DFT results

Q: What does B3LYP-D4/C-PCM give for the third transition state in the aqueous cleavage of the Ge-O bond of GeCl(OH)2-OGeH3 (a cluster model of GeO2) by HF (3 further explicit waters, etchant at 1 mol/L, associative path; at this point: Ge-O breaks)?
A: The Ge-O distance (bond to the leaving group) is 2.619 Å and the magnitude of the imaginary frequency is 50 cm-1.

Task: estimate the harmonic transition-state theory on RPBE//rev-vdW-DF2 result for the reaction AlH3Cl* + TaCl4* → TaHCl4* + AlH2Cl* on Al-terminated Al3Ta(110) (remark: a lower path, on which other bonds change too, may exist).
Answer: log10 of the backward rate constant in s⁻¹ (300 °C, per site at unit coverages) 4.4

Task: estimate the DFT-r2SCAN result for the Mg(C) defect in C [Fd-3m] (in its lowest form at each charge).
Answer: relaxation volume (charge 0) 10.8 Å³, slope of the formation energy with tensile biaxial strain in the (001) plane (charge 0, minimum over orientations) -578 meV/%, slope of the formation energy with tensile biaxial strain in the (001) plane (charge 0, maximum over orientations) -527 meV/%, slope of the formation energy with tensile strain under uniaxial stress along [110] (charge 0, minimum over orientations) -318 meV/% and slope of the formation energy with tensile strain under uniaxial stress along [110] (charge 0, maximum over orientations) -253 meV/%

Task: estimate the B3LYP-D4/C-PCM result for the aqueous cleavage of the Si-O bond of Si(OSiH3)F2-OSiH3 (a cluster model of SiO2) by water (helped by NH4⁺) (3 further explicit waters, etchant at 1 mol/L, associative path) (remark: this method missed its lab check).
Answer: Gibbs energy rise at 25 °C (between the two points that set ωB97M-V's barrier) 58.8 kJ/mol